First-principles data

Q: What does r2SCAN meta-GGA give for the (010) surface of TaWO4 (Cmmm) (10.6 Å film)?
A: The surface energy is 1.67 J/m^2.

Task: estimate the DFT (PBE) result for the (11-20) surface of CoNiGeSi3 (R3m) (5.8 Å film).
Answer: work function φ 4.80 eV

Task: estimate the revTPSS result for intermetallic AgAl (P3m1).
Answer: average DOS within approximately ±0.4 eV of the Fermi level 0.327 states/eV per atom

Task: estimate the DFT (PBEsol) result for the (10-10) face of tantalum molybdenum nitride TaMoN2 (P-3m1) (7.5-Å-thick slab).
Answer: work function φ 4.47 eV